With r2SCAN+D3(BJ), we obtain for NbTa2W3(010) [Cmmm] (20.4 Å film) (remark: doubtful: it includes the strain energy of another functional's geometry) a γ_surf of 3.49 J/m². With r²SCAN, we obtain for AsBa2HgSb(010) [P2_1/m] (7.1 Å film) a γ_surf of 0.64 J/m². Calculations on NbTi2(001) [I4/mmm] (17.5 Å film) with r²SCAN yield a γ_surf of 1.68 J/m². Calculations on LaO6RuSb(11-20) [P312] (5.3 Å film) with HSE06 yield a γ_surf of 1.16 J/m².